With r²SCAN+rVV10, we obtain for C20H15OPS2 (P-1) an E_f of -0.03 eV atom⁻¹. Calculations on Mo6Fe11C5 (No. 12) with DFT (r2SCAN) yield an E_f of 0.06 eV atom⁻¹. With DFT (r2SCAN), we obtain for SrYAuSi3 (Fmmm) an E_f of -0.72 eV atom⁻¹. With DFT (r2SCAN), we obtain for Pd5Ge (No. 12) an E_f of -0.27 eV atom⁻¹. With DFT (r2SCAN), we obtain for Ti6AuSb (No. 200) an E_f of -0.41 eV atom⁻¹. With r²SCAN+U+rVV10, we obtain for MnIn2SnI6 (No. 146) an E_f of -0.55 eV atom⁻¹. With r²SCAN+rVV10, we obtain for NpHIBr (R3m) an E_f of -1.39 eV atom⁻¹. Calculations on NiCu5Zn2 (P4/mmm) with DFT (r2SCAN) yield an E_f of -0.08 eV atom⁻¹. With r²SCAN+U, we obtain for La2NiScO6 (No. 14) an E_f of -3.16 eV atom⁻¹. Calculations on C12H17NO4S (No. 4) with r²SCAN+rVV10 yield an E_f of -0.34 eV atom⁻¹. Calculations on FeNi4Ir2 (No. 12) with DFT (r2SCAN) yield an E_f of -0.02 eV atom⁻¹. Calculations on Cu3(PO4)2 (No. 14) with r²SCAN+U yield an E_f of -1.77 eV atom⁻¹. Experimentally, Cu3(PO4)2 (P-1) has a formation enthalpy of -2231.4 kJ/mol (298 K). With DFT (r2SCAN), we obtain for SrMn3Ge2 (No. 194) an E_f of -0.38 eV atom⁻¹. With DFT (r2SCAN), we obtain for hcp Re (P63/mmc) an E_f of 0.00 eV atom⁻¹. Calculations on CsCdPdBr6 (No. 5) with r²SCAN+rVV10 yield an E_f of -0.92 eV atom⁻¹. With DFT (r2SCAN), we obtain for FeAuAl2 (No. 123) an E_f of -0.30 eV atom⁻¹.